Simulation summary

When the (10-10) face of hexagonal TiZr2O6 (P-62m, No. 189) is calculated with DFT (r2SCAN), the surface energy is 0.62 J/m².
When the (-111) surface of Li4MoO5 (P-1) is calculated with DFT (r2SCAN), the surface energy is 0.64 J/m².
We ran DFT (r2SCAN) on the (211) face of tetragonal NiO2 (nickel(IV) oxide) (P42/mnm, No. 136) (remark: perhaps lowered by a distortion) and found that its surface energy is 1.24 J/m².
When the (10-11) face of hexagonal Ta2Ti6Ba3O21 (P63/mcm, No. 193) is calculated with DFT (r2SCAN), the surface energy is 0.89 J/m².
When the (101) surface of Al2S3 (I-42d) is calculated with DFT (r2SCAN) (remark: may be polar), the surface energy is 0.33 J/m².
We ran DFT (r2SCAN) on the (1-10) face of triclinic FeBi2O5 (P1, No. 1) (remark: may be polar) and found that its surface energy is 0.51 J/m².
We ran DFT (r2SCAN) on the (010) surface of HfTi5Cr6Ge6 (P21/m) and found that its surface energy is 1.92 J/m².
When the (100) surface of CuSe4S2Br2 (P-1) is calculated with r2SCAN+rVV10, the surface energy is 0.20 J/m².
When the (001) face of tetragonal BiTi2CsTe (I4mm, No. 107) is calculated with DFT (r2SCAN), the surface energy is 0.27 J/m².
When the (11-20) surface of Cr2TeSe (P-6m2) is calculated with DFT (r2SCAN), the surface energy is 0.53 J/m².
When the (100) face of tetragonal SnBeTl2Te4 (I-42m, No. 121) is calculated with r2SCAN+rVV10, the surface energy is 0.32 J/m².
We ran DFT (r2SCAN) on the (20-21) face of hexagonal iron monogermanide (P6/mmm, No. 191) and found that its surface energy is 1.38 J/m².
We ran DFT (r2SCAN) on the (001) face of monoclinic Pd2Co3V (C2/m, No. 12) and found that its surface energy is 1.64 J/m².
When the (111) face of cubic NiCoCr3GeC (F-43m, No. 216) is calculated with DFT (r2SCAN), the surface energy is 2.14 J/m².
We ran r2SCAN+rVV10 on the (100) face of triclinic HgLiNaGe (P-1, No. 2) and found that its surface energy is 0.43 J/m².
We ran DFT (r2SCAN) on the (331) surface of NaSbO3 (Fd-3m) (remark: may be polar) and found that its surface energy is 1.48 J/m².
When the (101) face of tetragonal SnGa4Sb2Se (I-42m, No. 121) is calculated with r2SCAN+rVV10, the surface energy is 0.72 J/m².
We ran DFT (r2SCAN) on the (10-10) face of trigonal AlTaFe2 (P3m1, No. 156) and found that its surface energy is 2.55 J/m².
When the (311) face of cubic GaRuMnTi (F-43m, No. 216) is calculated with r2SCAN+rVV10, the surface energy is 2.29 J/m².
When the (123) face of tetragonal ZnCuAgGeTe4 (I-4, No. 82) is calculated with r2SCAN+rVV10, the surface energy is 0.52 J/m².
When the (111) face of tetragonal Ga2Co (P4/mmm, No. 123) is calculated with DFT (r2SCAN), the surface energy is 1.30 J/m².
When the (013) face of orthorhombic PbMgCa (Pnma, No. 62) is calculated with DFT (r2SCAN), the surface energy is 0.72 J/m².
We ran DFT (r2SCAN) on the (11-20) face of trigonal Fe8Nb3Zr (P3m1, No. 156) and found that its surface energy is 2.63 J/m².
We ran r2SCAN+rVV10 on the (100) face of monoclinic Sn2Tl2Pm5Ca7N4 (P2/m, No. 10) and found that its surface energy is 1.16 J/m².
We ran DFT (r2SCAN) on the (111) face of monoclinic MoAlNd2O6 (P21/c, No. 14) and found that its surface energy is 1.46 J/m².
We ran r2SCAN+rVV10 on the (011) face of orthorhombic BiSn2In (Pmmn, No. 59) and found that its surface energy is 0.60 J/m².
When the (001) face of monoclinic Sn4Ni3 (C2/m, No. 12) (spin-paired calculation) is calculated with DFT (r2SCAN), the surface energy is 0.98 J/m².
We ran DFT (r2SCAN) on the (100) face of cubic Rh6RuCoFe8 (Pm-3m, No. 221) and found that its surface energy is 2.52 J/m².
We ran DFT (r2SCAN) on the (100) face of orthorhombic WSi2B2 (Aea2, No. 41) and found that its surface energy is 1.77 J/m².
We ran r2SCAN+rVV10 on the (10-14) face of rhombohedral Pb2SbBr (R-3m, No. 166) and found that its surface energy is 0.37 J/m².
When the (0001) face of hexagonal Mg19SbC2ON7S2 (P63/mmc, No. 194) is calculated with DFT (r2SCAN) (remark: may be polar), the surface energy is 1.14 J/m².
We ran r2SCAN+rVV10 on the (20-21) face of trigonal Sn2BaS2 (P-3m1, No. 164) (remark: perhaps lowered by a distortion) and found that its surface energy is 0.52 J/m².